{"compound": "As45Se26Te29 glass", "method": "r2SCAN with HSE06's shift", "remark": "a learned potential made the glass; this method failed a lab check: Tauc gap, between like materials", "computed Tauc gap [eV]": 1.000}
{"compound": "SiO2-Al2O3-CaO glass (16.7 mol% CaO and 11.1 mol% Al2O3, balance SiO2)", "method": "r2SCAN with HSE06's shift", "remark": "a learned potential made the glass", "computed Tauc gap [eV]": 6.814, "refractive index at 633 nm": 1.524}
{"compound": "amorphous Hf68Al32 oxide", "method": "r2SCAN with HSE06's shift", "remark": "a learned potential made the glass", "computed Tauc gap [eV]": 5.643, "refractive index at 633 nm": 1.984}
{"compound": "Ge12Sb21Se50Te17 glass", "method": "r2SCAN with HSE06's shift", "remark": "a learned potential made the glass; this method failed a lab check: Tauc gap, between like materials", "computed Tauc gap [eV]": 1.182}
{"compound": "TiO2-Al2O3-TeO2 glass (33.3 mol% TeO2 and 11.1 mol% Al2O3, balance TiO2)", "method": "r2SCAN with HSE06's shift", "remark": "a learned potential made the glass", "computed Tauc gap [eV]": 3.884, "refractive index at 633 nm": 2.166}
{"compound": "Ge22Se48Te30 glass", "method": "r2SCAN with HSE06's shift", "remark": "a learned potential made the glass; this method failed a lab check: Tauc gap, between like materials", "computed Tauc gap [eV]": 1.039}
{"compound": "amorphous Sb43Ge14Se26Te17", "method": "r2SCAN with HSE06's shift", "remark": "a learned potential made the glass; this method failed a lab check: Tauc gap, between like materials", "computed Tauc gap [eV]": 0.522}
{"compound": "Sr0.31B0.28Al0.23Si0.18OxNy glass (N/(N+O) = 0.42)", "method": "r2SCAN with HSE06's shift", "remark": "a learned potential made the glass", "computed Tauc gap [eV]": 4.579, "refractive index at 633 nm": 1.787}
{"compound": "Al2O3-TiO2-Ta2O5 glass (37.9 mol% Al2O3 and 13.6 mol% Ta2O5, balance TiO2)", "method": "r2SCAN with HSE06's shift", "remark": "a learned potential made the glass", "computed Tauc gap [eV]": 4.311, "refractive index at 633 nm": 2.004}
{"compound": "Ge8Sb31Se30Te31 glass", "method": "r2SCAN with HSE06's shift", "remark": "a learned potential made the glass; this method failed a lab check: Tauc gap, between like materials", "computed Tauc gap [eV]": 0.950}
{"compound": "Ge11Sb43Se25Te21 glass", "method": "r2SCAN with HSE06's shift", "remark": "a learned potential made the glass; this method failed a lab check: Tauc gap, between like materials", "computed Tauc gap [eV]": 0.715}
{"compound": "In2O3-ZnO-Al2O3-SnO2 glass (28.4 mol% SnO2, 18.2 mol% In2O3 and 16.9 mol% Al2O3, balance ZnO)", "method": "r2SCAN with HSE06's shift", "remark": "a learned potential made the glass", "computed Tauc gap [eV]": 2.663, "refractive index at 633 nm": 1.964}
{"compound": "Ge26S13Se61 glass", "method": "r2SCAN with HSE06's shift", "remark": "a learned potential made the glass; this method failed a lab check: Tauc gap, between like materials", "computed Tauc gap [eV]": 1.882}
{"compound": "amorphous Ta66Ge23Ti11 oxide", "method": "r2SCAN with HSE06's shift", "remark": "a learned potential made the glass", "computed Tauc gap [eV]": 4.596, "refractive index at 633 nm": 2.059}
{"compound": "Ge49Se38Sn13 glass", "method": "r2SCAN with HSE06's shift", "remark": "a learned potential made the glass; this method failed a lab check: Tauc gap, between like materials", "computed Tauc gap [eV]": 0.589}
{"compound": "amorphous Ti86Ta14 oxide", "method": "r2SCAN with HSE06's shift", "remark": "a learned potential made the glass", "computed Tauc gap [eV]": 4.071, "refractive index at 633 nm": 2.389}